Relaxed structures from a DFT study of the reaction SiCl4* → SiCl3* + Cl* on Co/Si-terminated CoSi(100) precovered with 3.4 CH2CHCH2 per nm²

They can include metastable forms and reference structures, such as a clean host or a free molecule. Learned potentials proposed many of the starting structures, and made any amorphous part.

A slab (C12Co48H20Si48), relaxed in rev-vdW-DF2 with the first 48 atoms held:
128
Lattice="12.4992 0 0 -3.1248 9.3744 0 0 0 25" pbc="T T F"
Co 0 2.219 6
Co 6.25 2.219 6
Co 3.125 5.344 6
Co 9.374 5.344 6
Co 0 8.469 6
Co 6.25 8.469 6
Si 0.983 0 6.055
Si 7.232 0 6.055
Si 4.107 3.125 6.055
Si 10.357 3.125 6.055
Si 0.983 6.25 6.055
Si 7.232 6.25 6.055
Si 4.687 0.58 6.874
Si 10.937 0.58 6.874
Co 2.468 1.562 6.929
Co 8.718 1.562 6.929
Si 1.562 3.704 6.874
Si 7.812 3.704 6.874
Co -0.657 4.687 6.929
Co 5.593 4.687 6.929
Si -1.562 6.829 6.874
Si 4.687 6.829 6.874
Co 2.468 7.812 6.929
Co 8.718 7.812 6.929
Co 4.687 2.468 8.21
Co 10.937 2.468 8.21
Co 1.562 5.593 8.21
Co 7.812 5.593 8.21
Co -1.562 8.718 8.21
Co 4.687 8.718 8.21
Si 0.58 1.562 8.264
Si 6.829 1.562 8.264
Si 3.704 4.687 8.264
Si 9.954 4.687 8.264
Si 0.58 7.812 8.264
Si 6.829 7.812 8.264
Co 5.344 0 9.139
Co 11.594 0 9.139
Si 3.125 0.983 9.084
Si 9.374 0.983 9.084
Co 2.219 3.125 9.139
Co 8.469 3.125 9.139
Si 0 4.107 9.084
Si 6.25 4.107 9.084
Co -0.906 6.25 9.139
Co 5.344 6.25 9.139
Si 3.125 7.232 9.084
Si 9.374 7.232 9.084
Co 0.029 2.24 10.419
Co 6.27 2.226 10.403
Co 3.135 5.337 10.409
Co 9.392 5.365 10.424
Co 0.005 8.484 10.419
Co 6.274 8.476 10.42
Si 0.982 0 10.508
Si 7.235 0.001 10.482
Si 4.106 3.112 10.494
Si 10.365 3.148 10.476
Si 0.971 6.239 10.488
Si 7.237 6.243 10.504
Si 4.701 0.546 11.29
Si 10.975 0.571 11.299
Co 8.713 1.567 11.306
Si 1.588 3.675 11.319
Si 7.821 3.671 11.348
Co 5.599 4.642 11.316
Si -1.55 6.812 11.331
Si 4.694 6.818 11.275
Co 2.483 7.763 11.285
Co 2.485 1.53 11.39
Co -0.657 4.667 11.39
Co 8.718 7.79 11.407
Co 10.992 2.48 12.543
Co 4.745 2.426 12.568
Co 7.824 5.535 12.585
Co 1.587 5.575 12.566
Co -1.553 8.703 12.594
Co 4.747 8.74 12.585
Si 6.857 1.574 12.842
Si 3.73 4.662 12.815
Si 0.59 7.803 12.84
Si 6.869 7.773 12.837
Si 0.61 1.536 12.862
Si 9.952 4.652 12.872
Co 5.319 6.222 13.34
Co 2.288 9.268 13.339
Si 9.478 0.908 13.37
Si 3.219 7.151 13.428
Co 2.306 3.043 13.469
Co -0.855 6.183 13.478
Co 8.433 9.346 13.518
Si 3.291 0.839 13.614
Co 8.555 2.932 13.587
Si 0.145 3.989 13.606
Si 6.264 4.078 13.603
Si 9.491 7.109 13.63
C 2.812 3.622 15.395
C -1.029 5.457 15.446
C -0.292 6.649 15.428
C 8.818 7.2 15.449
C 8.041 8.48 15.404
C 11.828 0.338 15.528
C 3.058 1.076 15.527
C 2.258 2.337 15.479
C 7.534 2.764 15.465
C 6.401 3.74 15.506
H 3.885 3.754 15.504
C -0.391 4.107 15.456
H 0.795 6.623 15.54
H 7.27 1.71 15.598
C 8.869 3.152 15.616
H 6.964 8.43 15.598
H 1.206 2.243 15.746
H -1.106 3.316 15.698
H 2.229 4.498 15.681
H 8.188 6.329 15.676
H 0.392 0.325 15.776
H 10.431 5.506 15.765
H -0.765 7.575 15.757
H 11.287 1.224 15.86
H 9.079 4.186 15.892
H 2.533 0.248 16.023
H 4.05 1.202 15.988
H 9.598 2.419 15.962
H 5.511 3.308 15.975
H 6.668 4.669 16.033
H 0.445 4.056 16.167
H 9.629 7.264 16.193
